First-principles data

compound; symmetry; system; theory; average nearest-neighbor distance ⟨dNN⟩ [angstrom]; minimum first-shell coordination distance d_min of Lu [angstrom]; distance from Lu to its farthest first-shell neighbor [angstrom]
fluorite-type LuH2; Fm-3m; +1.5% shear strain between [001] and [110]; DFT (r2SCAN); 2.154; 2.154; 2.170